DFT results

We ran HSE on a regular Hf-O bond near the interface of amorphous HfO2 on amorphous InGa3Zn2O8 (3.0 Å into the amorphous HfO2 from interface 1, total charge 0, reaction: Hf-O + H2 → Hf-H + H-O) (remark: one path at one site in one model; the products have a lower arrangement; not checked against measurements) and found that its back-reaction barrier, Eb,rev is 0.33 eV.
When Mn incorporated on the Si sublattice (Mn(Si)) in beta-Si3N4 is calculated with DD-RSH-CAM, the shortest Mn–N bond length, q = 0 is 1.81 Å, the Mn off-site displacement, q = 0 is 0.07 Å, the shortest Mn–N bond length, q = -1 is 1.85 Å, the Mn off-site displacement, q = -1 is 0.04 Å, the shortest Mn–N bond length, q = -2 is 1.99 Å and the Mn off-site displacement, q = -2 is 0.08 Å.
We ran CCSD(T)//ωB97X-D3(BJ) on the InCl2 + Cl channel of gas-phase InCl3 dissociation (remark: not checked against measurements) and found that its bond dissociation energy (BDE) at 0 K is 3.68 eV.
When [Pb(C6H4O2)(H2O)2](aq) (distorted seesaw, singlet, ligand bound by 2 phenolic O; ligand, in any protonation state: catecholate) is calculated with B3LYP-D4/C-PCM with no outer waters, the distance from the most positive H to its bonded O atom is 0.971 Å, the zero-point vibrational energy is 346.2 kJ mol⁻¹ and the coordination number of lead is 4.
We ran GGA-PBEsol on antipolar orthorhombic (Pbca) ZrO2 with Ga on 12.5% of the cation sites and compensating vacancies on 3.12% of the O sites (stress-free, one quasi-random Zr28Ga4O62 cell) (remark: not checked against measurements) and found that its min(apc, bpc, cpc) is 5.009 Å, its middle pseudocubic lattice parameter is 5.057 Å and its longest cell edge in the pseudocubic setting is 5.202 Å.
We ran a collision-limit estimate on CCSD(T)//PBE0-D3(BJ) on the gas-phase reaction Cd(NEtMe)2 → Cd(NEtMe) + NEtMe (remark: not checked against measurements; the program warned about an electronic state) and found that its upper-limit estimate of log10(k∞ / s⁻¹) at T = 200 °C is -12.0, its upper-limit estimate of log10(k∞ / s⁻¹) at T = 300 °C is -6.3 and its upper-limit estimate of log10(k∞ / s⁻¹) at T = 400 °C is -2.3.
We ran HSE06 ΔSCF on r2SCAN geometries on Li on Zn's site next to S on O's site in wurtzite ZnO (P63mc) (charge -1, atom: S with 3 Zn at 2.22 to 2.23 Å and 1 Li at 2.27 Å, part of the defect) (remark: such values missed their lab check, which had only other elements) and found that its S 2p core-level shift with respect to S_O in the 0 charge state is -0.92 eV.
We ran rev-vdW-DF2 on BuSH adsorbed on W(110), with half a layer of O in threefold hollows (2×1) (non-dissociative adsorption, θ = 0.88 nm⁻²) (remark: at best metastable, as a reacted form is lower in r2SCAN+rVV10) and found that its shortest bond from adsorbate S to surface W is 2.45 Å.
We ran DD-r2SCAN on Cr incorporated on the Zr sublattice (Cr(Zr)) in monoclinic ZrO2 (spin magnetic moments of 3 and 4 μB in charge states -1 and -2, respectively) and found that its (−/2−) thermodynamic transition level above the valence band edge is 4.83 eV and its (−/2−) thermodynamic transition level below the conduction band edge is 1.18 eV.
We ran GGA-PBEsol on Sc-doped tetragonal (P42/nmc) HfO2 with Sc on 6.25% of cation sites and compensating vacancies on 1.56% of O sites (in-plane lattice fixed to the polar phase's (111) plane at +2% biaxial strain, most stable orientation of this phase, one Hf30Sc2O63 special quasirandom structure) (remark: not checked against measurements; the tetragonal cell is distorted, and is tetragonal only on average) and found that its min(apc, bpc, cpc) is 5.075 Å, its middle pseudocubic lattice parameter is 5.078 Å and its longest cell edge in the pseudocubic setting is 5.189 Å.
When the reaction [C2H5S]* + Ru(tmm)(CO)3 → [C2H5S]Ru(tmm)(CO)2* + CO (Ru(tmm)(CO)3 = tricarbonyl(trimethylenemethane)ruthenium) at a full inhibitor layer of ethanethiol (bound by EtSH → C2H5S* + ½ H2; 5.0 per nm²) on bare TiN(100) (1.78 nm² cell) is calculated with optB88-vdW//r2SCAN+rVV10 (remark: not checked against measurements; other bonds change too), the reaction energy to the adsorbed products, relative to the separated reactants is 0.90 eV and the ΔEr for non-interacting reactants going to non-interacting products is 0.76 eV.
We ran rev-vdW-DF2 on Ru(chd)(CO)3 adsorbed on Ru(10-15) (chd: 1,3-cyclohexadiene) (remark: this method missed its lab check on binding energies; some starts fell apart, so it may be short-lived) and found that its harmonic ΔG_ads at 200 °C, 10 Pa is -2.46 eV, its harmonic ΔG_ads at 300 °C, 10 Pa is -2.11 eV and its harmonic ΔG_ads at 400 °C, 10 Pa is -1.77 eV.
We ran B3LYP-D4/C-PCM on the intermediate in the aqueous oxidation of the Ge-Si bond of GeH(SiH3)(OH)-SiH3 (a cluster model of SiGe) by peracetic acid (3 further explicit waters, etchant at 1 mol/L, multistep oxidation; at this point: with the bond whole) and found that its distance between the central Ge and the leaving Si is 2.417 Å.
We ran LDA on PBEsol geometries on randomly distributed substitutional Si on Mo sites in MoSi2 (I4/mmm) (concentration 17% on the molybdenum sublattice, 5.8 per 100 sites overall) and found that its g(EF), electronic density of states per atom at the Fermi level is 0.25 states/(eV atom).
We ran r2SCAN-D4//ωB97X-D3(BJ) on gaseous Mg(NMe2)(OH) (name: (dimethylamido)(hydroxo)magnesium) (remark: not checked against measurements; a structure keeps a stray imaginary mode) and found that its adiabatic ionization energy is 7.14 eV.
When an O atom (bonded to 3 In; 3.88 Å from the defect) at an O vacancy holding one H (charge -1; as H on metal; the missing O was bonded to 3 In; nearest metals In at 2.0 Å, In at 2.0 Å, In at 2.2 Å, In at 3.3 Å and In at 3.8 Å) in amorphous In-Zn-O with In:Zn = 2:1 is calculated with LAK on r2SCAN geometries (remark: such values missed their lab check; a learned potential made the glass; the structure isn't a minimum in HSE06; it may ionize in a larger cell; metals trap two of the electrons, and in HSE06 such forms are almost never as stable as charge +1; includes a lasting rearrangement of the glass), the ¹⁷O quadrupole coupling constant (C_Q) is 3.69 MHz.
When In2O3 (Ia-3) with La on 6.25% of the In sites (1.9×10²¹ cm⁻³) (periodic array of neutral dopants, site beside 6 O, at the undoped r2SCAN lattice, site symmetry 2, no spin-orbit coupling) is calculated with r²SCAN (remark: not checked against measurements; another form is close in energy, and other methods may prefer it), the ratio of free-carrier concentration in the host bands to dopant concentration is 0.00.
When a random O atom in amorphous In-Ga-O with In:Ga = 1:1 (without defects) is calculated with r2SCAN with half a core hole (remark: such values missed their lab check; a learned potential made the glass), the mean O K-edge absorption onset over 32 sites (cross-section threshold 0.25 Mb, 1 eV broadening, calibrated to the measured ZnO peak) is 531.98 eV, the 32-site minimum of the O K-shell photoabsorption threshold Eth (0.25 Mb crossing, 1 eV smearing, calibrated to the experimental ZnO peak position) is 530.78 eV, the 32-site maximum of the O K-shell photoabsorption threshold Eth (0.25 Mb crossing, 1 eV smearing, calibrated to the experimental ZnO peak position) is 532.90 eV, the 1σ(E_onset) for O K-edge absorption over 32 sites is 0.53 eV, the O K-edge XANES onset at 0.25 Mb (mean of the 7 sites with 2 In and 1 Ga nearest neighbours, broadened by 1 eV, energy scale aligned to the measured ZnO peak) is 531.68 eV and the O K-edge XANES onset at 0.25 Mb (mean of the 6 sites with 2 In and 2 Ga nearest neighbours, broadened by 1 eV, energy scale aligned to the measured ZnO peak) is 532.27 eV.
We ran HSE06-D3(BJ)//r2SCAN+rVV10 on tetrakis(dimethylamido)hafnium adsorbed on a full inhibitor layer of butylphosphonic acid (bound by BuPO3H2 + OH* → PC4H10O3* + H2O; 3.4 per nm²) on a-TiO2 (4.1 OH/nm²) (1.46 nm² supercell) (remark: not checked against measurements; one patch of a glass that a learned potential made) and found that its adsorption energy of the intact molecule, negative when bound is -1.05 eV.
We ran r²SCAN on antipolar orthorhombic (Pbca) ZrO2 with Nb on 12.5% of the cation sites and charge-compensating vacancies on 3.12% of the cation sites (0 GPa, Zr27Nb4O64 quasirandom supercell, single configuration) (remark: not checked against measurements) and found that its ΔE relative to the polar Pca2_1 phase is -10.5 meV per formula unit.
When W on Hf's site in HfZrO4 (Pc) (net spin 2 μB at charge 0 and 3 μB at charge -1) is calculated with r2SCAN + one-dimensional multiphonon theory with HSE06 coupling (remark: from an extrapolated curve; such values missed their lab check badly, and real capture can be far faster), the direct multiphonon electron capture cross-section at 300 K, charge state 0 is 1.9e-17 cm².
We ran r²SCAN on an O vacancy defect (Vac(O)) in hexagonal La2O3 (P-3m1) (O site surrounded by 4 La atoms averaging 2.39 Å away, m_tot(q = +2) = 0 μB, m_tot(q = +1) = 1 μB, q = +1 not in its ground-state configuration) (remark: this method missed its lab check) and found that its (2+/+) thermodynamic transition level above the valence band edge is 3.02 eV and its (2+/+) thermodynamic transition level below the conduction band edge is 1.21 eV.
When the PF3 adsorbate on the Co/Si-terminated CoSi(100) facet is calculated with detailed balance with unit sticking on r2SCAN+rVV10//rev-vdW-DF2 (remark: the same calculation in rev-vdW-DF2 missed its lab check on binding energies; the slab's lower magnetic state isn't used), the log10(k_des/s⁻¹) at 200 °C is -6.1, the log10(k_des/s⁻¹) at 300 °C is -2.2 and the log10(k_des/s⁻¹) at 400 °C is 0.5.
When the Cl-S complex formed by replacing two Cu atoms with one Cl and one S in Cu (Fm-3m) (separated by 3.39 Å, their lattice sites by 3.57 Å, 4 host atoms adjacent to both, 108-site supercell) is calculated with PBEsol on rescaled r2SCAN geometries (remark: the same calculation in r2SCAN missed its lab check on indium's pairs in Cu and Ag; the interaction reaches far, so further shells and periodic images may matter), the binding energy (positive for attraction) is 0.182 eV.
We ran DD-PBE0 on HSE06 geometries on an O vacancy defect (Vac(O)) in alpha-Al2O3 (R-3c) (charge +1, spin 1/2, about C2 symmetry, nucleus: O with 4 Al at 1.84 to 1.99 Å, 1.84 Å from the atom with the most spin, mean of 2 alike) and found that its isotropic ¹⁷O hyperfine constant A_iso is -9.86 MHz, its anisotropic ¹⁷O hyperfine coupling constant b (A∥ = a + 2b) is -2.19 MHz, its quadrupolar coupling constant χ of oxygen-17 is 2.55 MHz and its Voronoi spin population of the atom is 0.015 electrons.
When gaseous GaF3(CO)⁻ (doublet, anion of: carbonyltrifluorogallium) is calculated with ωB97X-D3(BJ), the Ga partial atomic charge (Hirshfeld) is 0.51 e, the Hirshfeld atomic charge of each F is -0.39 e, the Hirshfeld charge of the carbonyl ligand is -0.35 e, the Hirshfeld spin on Ga is 0.16, the Hirshfeld spin population on each F atom is 0.01 and the spin population (Hirshfeld) of coordinated CO is 0.79.
We ran r2SCAN-D4//ωB97X-D3(BJ) on the gas-phase ion-pair formation e⁻ + InH2(OiPr) → InH(OiPr)⁺ + H⁻ + e⁻ (remark: not checked against measurements) and found that its thermodynamic threshold (T = 0 K) is 8.88 eV.
When Rh (Fm-3m) ([111] compression with full transverse and shear relaxation) is calculated with r²SCAN (remark: run without spin, though a magnetic state lies lower at the highest stress; past the first instability in r2SCAN), the lateral strain ε_lat parallel to [1-10] at 12% axial shortening is 4.6 %, the lateral strain ε_lat parallel to [1-10] at 14% axial shortening is 6.1 %, the lateral strain ε_lat parallel to [1-10] at 15% axial shortening is 7.2 %, the lateral strain ε_lat parallel to [1-10] at 15.5% axial shortening is 7.7 %, the lateral strain ε_lat parallel to [1-10] at 16% axial shortening is 8.3 % and the lateral strain ε_lat parallel to [1-10] at 16.5% axial shortening is 8.9 %.
We ran GGA-PBEsol on wurtzite Al0.67Sc0.33N with Si on 4.17% of the cation sites and C on 4.17% of the anion sites (stress-free, one quasi-random Al30Sc16Si2C2N46 cell) and found that its static relative permittivity εr normal to c at constant strain is 10.29 and its low-frequency dielectric constant for E ∥ c, clamped cell is 14.81.
When Ru in an interstitial position (Ru(i)) in m-HfO2 (charge +2, spin 1, about Ci symmetry, nucleus: O with 4 Hf at 2.18 to 2.29 Å, 2.64 Å from the atom with the most spin, mean of 2 alike) is calculated with r2SCAN on HSE06 geometries (remark: the ground state is unsure; in a test radical the isotropic part was over 25% off the all-electron value), the isotropic ¹⁷O hyperfine constant A_iso is -23.8 MHz and the anisotropic ¹⁷O hyperfine coupling constant b (A∥ = a + 2b) is -5.41 MHz.
We ran CCSD(T)//ωB97X-D3(BJ) on CuCl + SiH2Cl2 → CuH + SiHCl3 (gas-phase ligand exchange) (remark: not checked against measurements) and found that its heat of reaction ΔH at 298 K is 26.9 kJ mol⁻¹.
When the reaction In* + F* + CH3OH(g) → In(OCH3)* + HF(g) at a top In atom (originally bonded to 3 O and 3 F) on fluorinated bixbyite In2O3(111), with 3.4 F per nm² (1.78 nm² cell) is calculated with RPBE//r2SCAN+rVV10 (remark: not checked against measurements), the energy change on ligand uptake is 0.26 eV.